Computed values

* wet-etch step cleaving the Si-H bond of SiH2(GeH3)-H (SiGe cluster model) with HF and H3O⁺ in water, extra explicit H2O: 3, etchant: 1 mol/L, preassociated, pathway: direct, no adduct: ωB97M-V/SMD//B3LYP-D4 (remark: this method missed its lab check; the change with temperature is unreliable) activation free energy at 80 °C (largest rise from the reactants or any earlier minimum) 107.5 kJ mol⁻¹, log10 of the Eyring rate constant per bond (s⁻¹) at 80 °C and 1 M preassociated etchant -3.0
* wurtzite GaN (space group P63mc), Cd_Ga-Ge_Ga pair, charge +1, spin 1/2, about C1 symmetry, nucleus: N with 3 Ga at 1.94 to 1.95 Å and 1 Cd at 2.27 Å, with the most spin: HSE ¹⁴N principal hyperfine coupling constant (smallest in magnitude) -6.39 MHz, nitrogen-14 hyperfine interaction tensor eigenvalue with the middle absolute value -6.42 MHz, ¹⁴N hyperfine A-tensor eigenvalue with the largest absolute value 75.6 MHz, core-polarization contribution to the ¹⁴N isotropic hyperfine coupling constant -28.0 MHz